Simulation summary

Compound  Symmetry  Case  Functional  Result
PtSnS  Pca21  Sn 3d5/2 core level  DFT-HSE06  binding energy from the valence band top 481.97 eV
BaNbO2N  P4mm  -  DFT-r2SCAN  formation energy -2.5 eV per atom